Compound; Symmetry; Case; Functional; Electron effective mass [mₑ]
CdZn₃Se₂Te₂; Pm; 0.5 GPa; r²SCAN+D4; 0.11